DFT results

- ordered Mg0.5Hg0.5S in P3m1, #156, +2.25% axial strain along [1-100] at fixed cross-section: DFT-HSE06 lowest zone-center optical phonon frequency (negative if imaginary) 26.60 cm⁻¹
- CuSrTeF in P4/nmm, #129: CHGNet 0.3.0 (machine-learned potential) V/N 21.6 Å3/atom
- W2TaN3 in R32, #155, at the lattice parameters of TaNb2N3: DFT (LDA) DOS near E_F (about ±0.2 eV) 0.459 states/eV per atom
- InAuPd2 in P4/mmm, #123: PET-OMAD-S (machine-learned potential) second-order elastic constant C44 74.88 GPa, VRH Poisson's ratio 0.352, longitudinal wave velocity of the polycrystalline aggregate 4.071 km s⁻¹, S-wave velocity of the polycrystalline material 1.946 km s⁻¹, elastic-constant Debye temperature T_D 257.5 K
- Ca4Au4Bi3As in Imm2: DFT-HSE06 calculated electronic band gap 0.00 eV
- ScSbSe3 in P2_1/m, #11: DFT-r2SCAN (remark: doubtful: this method may have relaxed the cell to another structure than the given one) average high-frequency dielectric constant 9.691
- ZnCaAsCl in R-3m, #166: rVV10 (remark: without LO-TO splitting) highest Γ-point phonon frequency 260 cm⁻¹
- ZnSrOTe in P6_3mc, #186, -0.75% (10-10) biaxial strain: DFT (LDA) calculated smallest direct gap 1.734 eV